hydroxylated α-cristobalite SiO$_{2}$(101) with 4.9 single silanols per nm², reaction O-HfCl3* + AcOH → O-HfCl2(OAc)* + HCl (co-reactant's ligand exchange; following O-H* + HfCl4 → O-HfCl3* + HCl; the grafted Hf is bonded to one O and one OH of the surface), 1.63 nm² surface cell by r2SCAN+rVV10 → formed Hf-O bond length in the final state (FS) 2.25 Å
chlorinated α-Al$_{2}$O$_{3}$(0001) carrying 5.1 terminal Cl and 5.1 μ-OH groups per nm², reaction O-H* + HfCl4 → O-HfCl3* + HCl (first ligand exchange), 1.37 nm² supercell by r2SCAN+rVV10 → equilibrium length of the product's newly created Hf-O bond 2.22 Å